Calculated properties

| compound | space group | system | observed | theory | remark | surface energy [J/m²] |
|---|---|---|---|---|---|---|
| ordered In0.5Al0.5P0.5As0.5 | #156 | (11-20) surface plane, 4.1 Å slab | - | WC | doubtful: it includes the strain energy of another functional's geometry | 0.6 |
| zinc-blende GdO | - | (110) surface plane, 5.7 Å slab | - | r²SCAN | not the ground state; doubtful: it includes the strain energy of another functional's geometry | 0.7 |
| RuRh2Co2 | #139 | (110) surface plane, 5.6 Å slab | - | PET-OMat-S (machine-learned potential) | - | 2.6 |
| Fe3Ni2 | #12 | (100) surface plane, 17.0 Å slab | - | PBEsol | - | 2.5 |
| NiSi | #59 | (100) surface plane, 17.7 Å slab | - | optB86b-vdW | doubtful: it includes the strain energy of another functional's geometry | 1.8 |
| monoclinic GaAlO3 | #12 | (110) surface plane, 8.7 Å slab | - | PBEsol | - | 1.7 |
| B33 HfNi | Cmcm | (001) surface, 6.1 Å film | - | PBE | - | 2.0 |
| ordered Cd0.25Zn0.75O | #8 | (010) surface plane, 6.6 Å slab | - | PBE | doubtful: it includes the strain energy of another functional's geometry | 1.0 |
| NaCuAs | #194 | (11-20) surface plane, 6.1 Å slab | - | r²SCAN | doubtful: it includes the strain energy of another functional's geometry | 0.9 |
| NiAl5 | #10 | (001) surface plane, 6.5 Å slab | - | PET-OMat-S (machine-learned potential) | - | 0.8 |
| wurtzite AlSb | P63mc | (11-20) surface, 13.1 Å film | - | PBEsol | - | 0.6 |
| NiSi2 | Fm-3m | (111) surface, 15.7 Å film | - | LDA (VWN) | doubtful: it includes the strain energy of another functional's geometry | 1.3 |
| HfTiNbN3 | I4mm | (110) surface, 8.7 Å film | - | PBE | doubtful: it includes the strain energy of another functional's geometry | 1.3 |
| KAlMo2O8 | #164 | (10-10) surface plane, 4.9 Å slab | - | PET-OMat-S (machine-learned potential) | - | 1.8 |
| Al2PSb | R3m | (11-20) surface, 4.1 Å film | - | rSCAN | doubtful: it includes the strain energy of another functional's geometry | 0.5 |
| Ag2Cd | Immm | (001) surface, 9.0 Å film | - | optB88-vdW | - | 1.2 |
| ScVGe4 | F222 | (110) surface, 4.3 Å film | - | PBEsol | - | 1.1 |
| TiNbSi4 | #22 | (110) surface plane, 4.1 Å slab | - | PBEsol | - | 2.2 |
| rutile-type SiO2 | - | (110) surface plane, 5.9 Å slab | SiO2 (amorphous): mean surface energy 0.259 J/m² (296 K, surface enthalpy, dried precipitated silica gel, heat of solution calorimetry) | PBE+D3(BJ) | - | 1.3 |
| InGaZnO4 | #160 | (11-20) surface plane, 4.9 Å slab | - | LDA | - | 1.4 |
| bcc Mo | - | (110) surface plane, 17.6 Å slab | Mo (Im-3m): mean surface energy 1.96 J/m² (at melting point) | revPBE | doubtful: it includes the strain energy of another functional's geometry | 2.8 |
| wurtzite AlAs | - | (10-10) surface plane, 17.4 Å slab | - | PBE | doubtful: it includes the strain energy of another functional's geometry | 0.7 |
| HfTiGe2Si2 | C2 | (100) surface, 4.4 Å film | - | PBE | - | 1.3 |
| MoP | #187 | (11-20) surface plane, 8.1 Å slab | - | PBE | - | 2.4 |
| IrCoSi2 | #4 | (001) surface plane, 4.6 Å slab | - | r2SCAN+rVV10 | doubtful: it includes the strain energy of another functional's geometry | 1.9 |
| TiMoC2 | R-3m | (10-10) surface, 3.5 Å film | - | SevenNet-0 (machine-learned potential) | - | 2.4 |
| NaBaP | P-62m | (10-10) surface, 13.6 Å film | - | PW91 | - | 0.7 |
| CsKF2 | P4/mmm | (110) surface, 8.6 Å film | - | r2SCAN+D3(BJ) | doubtful: it includes the strain energy of another functional's geometry | 0.2 |
| LiAgH3 | R3c | (11-20) surface, 7.5 Å film | - | PBE | - | 0.2 |
| chalcopyrite BeSnP2 | - | (110) surface plane, 7.6 Å slab | - | SevenNet-0 (machine-learned potential) | - | 0.7 |
| Ni3Ge2 | #187 | (11-20) surface plane, 7.7 Å slab | - | PBEsol | - | 1.5 |
| rock-salt InN | - | (001) surface plane, 11.6 Å slab | - | PBEsol | - | 0.9 |